Computed values

According to DFT-r2SCAN, Bi diffusion along the coincidence interface of Rh(111) with Ti-terminated TiN(111) (matched at 16:13 surface cells, rotated by 13.9°, TiN strained by -0.4% and -0.4%) (remark: this method missed its lab check; an idealized interface) has an energy barrier for migration along [1̄01] of the pair formed by Bi on a Rh site and a Rh vacancy of 1.98 eV and an energy barrier for migration along [12̄1] of the pair formed by Bi on a Rh site and a Rh vacancy of 1.98 eV.